At the DFT-PBE level, Ba2SrMn5 (space group Ama2) shows an E_f of 0.5 eV atom⁻¹.

At the DFT-PBE level, Sc2CuGeN4 (space group P-6m2) shows a theoretical energy gap of 0.0 eV.

According to PET-OMat-S (machine-learned potential), PtZnSn8 (space group C222) has a Hill shear modulus of 14.89 GPa and an isotropic Young's modulus in the Voigt–Reuss–Hill (VRH) scheme of 40.33 GPa.

At the DFT-PBE level, Li3AgCl3Br (space group I4mm) (+2% [110] uniaxial strain, lateral dimensions fixed) shows an elastic strain energy of 1.381 meV atom⁻¹ and an axial stress under uniaxial loading (tensile positive) of 1.063 GPa.

According to DFT (r2SCAN), NaCa (space group P4/mmm) has an average DOS within approximately ±0.2 eV of the Fermi level of 0.718 states/eV per atom.

At the SevenNet-0 (machine-learned potential) level, V4CN3 (space group Cmmm) (remark: doubtful: it relaxed to a cell whose proportions differ from the given one's by over 8%) shows an E_f of -0.9 eV atom⁻¹.

According to DFT (LDA), Co3InN (space group Pm-3m) (no spin) has an average DOS within approximately ±0.4 eV of the Fermi level of 1.177 states/eV per atom.

At the DFT-PBE level, In4P3N (space group P-43m) shows a mean atomic volume of 24 Å³/atom.